Simulation summary

With DFT (r2SCAN), we obtain for zinc-blende SiC (3C, F-43m) with 6.25% O substitution on the Si sublattice (3.0×10²¹ dopants/cm³) (periodically repeated neutral impurities of C_2v symmetry, r2SCAN lattice of the pure host, spin-orbit coupling not included) (remark: not checked against measurements) a shift on doping of the fourth-lowest level into which the valence band edge splits (majority spin) of 0.373 eV and a spectral weight of the fourth-lowest level into which the valence band edge splits (majority spin) of 15 %.

With TASK on r²SCAN geometries, we obtain for cubic In2O3 (Ia-3) doped with 1.9×10²¹ cm⁻³ P (6.25% of the In sites) (uncharged dopants in a regular array, each next to 6 oxygen atoms, r2SCAN lattice as before doping, point symmetry 2 at the dopant, SOC ignored) (remark: not checked against measurements; the host is distorted throughout the cell; the valence band edge is ill-defined) a shift on doping of the fourth-lowest level into which the valence band edge splits of -0.179 eV, a spectral weight of the fourth-lowest level into which the valence band edge splits of 9 %, a shift on doping of the fifth-lowest level into which the valence band edge splits of -0.036 eV and a spectral weight of the fifth-lowest level into which the valence band edge splits of 15 %.

Calculations on ZnO (P63mc) with Ge on 6.25% of the Zn sites (2.6×10²¹ cm⁻³) (periodic array of neutral dopants, at the undoped r2SCAN lattice, site symmetry m, no spin-orbit coupling) with LAK on r²SCAN geometries (remark: not checked against measurements) yield a shift on doping of the fourth-lowest level into which the valence band edge splits of 0.284 eV and a spectral weight of the fourth-lowest level into which the valence band edge splits of 9 %.